Calculated properties

When wz-GaN:Sr,Zr with 12.5% Sr and 12.5% Zr as percentages of all cation sites (zero external stress, random alloy modelled by one Ga36Sr6Zr6N48 SQS) is calculated with r2SCAN (remark: the same calculation in r2SCAN+rVV10 missed its lab check), the optical permittivity perpendicular to c is 6.01 and the optical permittivity along c is 6.13.
We ran r²SCAN+rVV10 on wurtzite AlN with Er on 25% of the cation sites (stress-free, one quasi-random Al36Er12N48 cell) (remark: this method missed its lab check) and found that its optical permittivity perpendicular to c is 4.93 and its optical permittivity along c is 5.05.
We ran PBEsol on wz-ZnO:Li,Sc with 4.17% Li and 4.17% Sc as percentages of all cation sites (zero external stress, random alloy modelled by one Zn44Li2Sc2O48 SQS) (remark: the same calculation in r2SCAN+rVV10 missed its lab check) and found that its optical permittivity perpendicular to c is 4.86 and its optical permittivity along c is 4.94.
When wurtzite AlN with In on 33.3% of the cation sites ((0001) film at +1% biaxial strain, one quasi-random Al32In16N48 cell) is calculated with r²SCAN+rVV10 (remark: this method missed its lab check), the optical permittivity perpendicular to c is 5.06 and the optical permittivity along c is 5.25.
We ran r²SCAN+rVV10 on wurtzite ZnO with Mg on 75% of the cation sites (stress-free, one quasi-random Mg36Zn12O48 cell) (remark: this method missed its lab check) and found that its optical permittivity perpendicular to c is 3.08 and its optical permittivity along c is 3.16.
We ran r²SCAN+rVV10 on wurtzite Al0.67Sc0.33N doped with 16.7% Gd on the cation sites (zero external stress, random alloy modelled by one Al24Sc16Gd8N48 SQS) (remark: this method missed its lab check) and found that its optical permittivity perpendicular to c is 5.53 and its optical permittivity along c is 5.70.
We ran PBEsol on wz-GaN:Sr,Ti with 12.5% Sr and 12.5% Ti as percentages of all cation sites (zero external stress, random alloy modelled by one Ga36Sr6Ti6N48 SQS) (remark: the same calculation in r2SCAN+rVV10 missed its lab check) and found that its optical permittivity perpendicular to c is 6.72 and its optical permittivity along c is 6.92.
We ran r2SCAN on wurtzite AlN alloyed with Sc at 50% of cation sites, with Sc filling contiguous (0001) planes in turn (Al24Sc24N48 supercell, zero stress) (remark: the same calculation in r2SCAN+rVV10 missed its lab check) and found that its optical permittivity perpendicular to c is 5.37 and its optical permittivity along c is 5.30.
When wurtzite GaN doped with 16.7% Sc on the cation sites ((0001) film, +2% biaxial strain, one Ga40Sc8N48 SQS) is calculated with LDA (remark: the same calculation in r2SCAN+rVV10 missed its lab check), the optical permittivity perpendicular to c is 6.06 and the optical permittivity along c is 6.16.
When cerium-doped wurtzite Zn0.67Mg0.33O (2.08% of the cation sites) with 2.08% compensating cation vacancies (zero external stress, random alloy modelled by one Zn30Mg16CeO48 SQS) is calculated with LDA (remark: the same calculation in r2SCAN+rVV10 missed its lab check), the optical permittivity perpendicular to c is 4.09 and the optical permittivity along c is 4.18.